{"formula": "one F atom replacing one O atom in amorphous In-Zn oxide (In:Zn atomic ratio 2:1)", "case": "replacing O at a site with unrelaxed neighbours Zn at 1.87 Å, In at 2.04 Å, Zn at 2.05 Å", "xc": "HISS", "remark": "a learned potential made the glass; not checked against measurements; one site in one model; a lower form exists", "Fermi level, counted upwards from the conduction band minimum, at which the ion takes two electrons and parts into a neutral O vacancy and a distant ion (charge +1) [eV]": 0.41}
{"formula": "non-crystalline In-Zn oxide of metal composition In:Zn = 5:1", "case": "O atom (bonded to 3 In and 1 Zn; 3.82 Å from the defect) at two interstitial H from a split H2 (charge 0; as one H on metal and a hydroxyl; the metals nearest to either H are In at 1.8 Å, Zn at 2.3 Å, Zn at 2.4 Å, In at 2.8 Å and In at 2.8 Å)", "xc": "r2SCAN", "remark": "not checked against measurements; a learned potential made the glass; with the core hole its sign may differ", "initial-state O 1s binding-energy shift (relative to its element's mean in the defect-free film) [eV]": 0.30, "initial-state O 1s binding-energy shift (relative to the same atom without the defect) [eV]": -0.05}
{"formula": "cubic rhodium", "sg": "Fm-3m", "case": "[1-12] step on the (110) surface, no reconstruction, monolayer-high", "xc": "LDA on rescaled PBEsol geometries", "remark": "the same calculation in r2SCAN+rVV10 missed its lab check; not converged with the slab's thickness or the k-mesh; sensitive to numerical error, as the lowest step costs so little", "ratio of step energies (this one's per length to that of the step along [1-10])": 247.55}
{"formula": "P42/nmc-phase ZrO2 whose cation sites are 6.25% Y and whose anion sites are 3.12% H", "case": "unstressed, disorder represented by a single Zr30Y2O62H2 quasirandom cell", "xc": "HSE06", "remark": "the same calculation in r2SCAN+rVV10 missed its lab check", "mean static permittivity (at fixed strain)": 48.5, "lowest principal static permittivity (at fixed strain)": 19.5, "middle principal static permittivity (at fixed strain)": 60.1, "highest principal static permittivity (at fixed strain)": 65.9}
{"formula": "amorphous In-Ga-Zn oxide (In:Ga:Zn = 3:1:1)", "case": "Zn atom (neighbours O at 1.95, 2.08, 2.10 and 2.17 Å; H at 1.70 Å; nearest metal Ga at 2.82 Å; 1.7 Å from the defect) at an O vacancy with one H 2.9 Å away (charge -1; as H on metal; the missing O was bonded to 2 In, 1 Ga and 1 Zn; the metals nearest to the vacant site are In at 1.4 Å, Ga at 1.7 Å, In at 2.5 Å, Zn at 2.5 Å and In at 3.6 Å)", "xc": "r2SCAN", "remark": "such values missed their lab check; a learned potential made the glass; metals trap two of the electrons, and in HSE06 such forms are almost never as stable as charge +1", "quadrupole coupling C_Q of ⁶⁷Zn [MHz]": 26.7, "field-gradient asymmetry η": 0.33}
{"formula": "amorphous SiO2 with 4.1 OH/nm²", "case": "band of the Si-O stretch of OH bonded to Si (the lower in wavenumber of 2 such; one mode per cell) at the reacting site after the step O-H* + O-MoOCl3* → (O)2MoOCl2* + HCl (earlier: MoOCl4 binds at O-H and loses Cl as HCl), in-plane cell area of 1.5 nm²", "xc": "PBEsol", "remark": "not checked against measurements; one small patch, and a learned potential made the glass; another conformer than in r2SCAN+rVV10; the product may have lower forms", "infrared intensity (per cell, field normal to the surface) [km/mol]": 6.0}
{"formula": "reaction SiH3CH3* → CH3* + SiH3* on the Co/Si termination of CoSi(100) precovered by Cp at 1.9 per nm²", "case": "in-plane cell area 1.56 nm²", "xc": "rev-vdW-DF2", "remark": "this method missed its lab check on clean surfaces' barriers; the clean surface was searched harder than the layer; the clean surface's cell may differ in width; the clean surface's value is doubtful", "energy of the transition state less that on the clean surface, both relative to the gas [eV]": 0.17}
{"formula": "the reaction AlHCl* → AlCl* + H* on Al-terminated Ni2Al3(10-11)", "xc": "harmonic transition-state theory on rev-vdW-DF2", "remark": "this method missed its lab check on barriers", "log10 of the forward rate constant in s⁻¹ (200 °C)": 9.4, "log10 of the forward rate constant in s⁻¹ (300 °C)": 10.1, "log10 of the forward rate constant in s⁻¹ (400 °C)": 10.5, "log10 of the backward rate constant in s⁻¹ (300 °C, per site at unit coverages)": 8.2}
{"formula": "SiHF3_ads → SiHF2_ads + F_ads on silicon-terminated Mo5Si3(110)", "xc": "rev-vdW-DF2", "remark": "this method missed its lab check", "activation barrier from the adsorbed reactant [eV]": 0.91, "energy of the transition state relative to the gas-phase reactant [eV]": 0.68}
{"formula": "cubic magnesium oxide", "sg": "Fm-3m", "case": "lattice Mg atom given an initial recoil energy, PKA bonded to 6 O, 184-atom supercell, 0 K, recoil along [-1 -0.88 -0.23], 42° from the direction to a bonded neighbor, impact parameter 0.6 Å relative to the Mg atom 2.9 Å ahead", "xc": "r2SCAN molecular dynamics", "greatest kinetic energy of any other atom (after a recoil of 11.9 eV) [eV]": 1.9, "greatest kinetic energy of any other atom (after a recoil of 14.3 eV) [eV]": 2.6, "greatest kinetic energy of any other atom (after a recoil of 17.2 eV) [eV]": 3.6, "greatest kinetic energy of any other atom (after a recoil of 20.6 eV) [eV]": 4.9, "greatest kinetic energy of any other atom (after a recoil of 24.8 eV) [eV]": 6.7, "greatest kinetic energy of any other atom (after a recoil of 29.7 eV) [eV]": 9.2}
{"formula": "Ru(dmbd)(CO)2(g) + H2S(g) → RuH(dmbd)(SH)(CO)2(g) (oxidative addition)", "case": "dmbd: 2,3-dimethylbutadiene", "xc": "ωB97X-D3(BJ)", "remark": "a species has a lower, rearranged form; the path may end in a higher isomer of the product", "reaction entropy at 298 K and 1 bar [J/(mol K)]": -160.4, "zero-point contribution to the reaction enthalpy [kJ/mol]": 9.0}
{"formula": "one Hf_N substitutional defect in the outermost atomic plane of the ε-TaN(10-11) surface with N termination", "case": "Hf displaced from the lattice site after relaxation", "xc": "rev-vdW-DF2", "remark": "this method missed its lab check on pure metals", "substitution energy (Hf taken from solid Hf, N returned to gaseous NH3 minus 3/2 H2) [eV]": 2.92}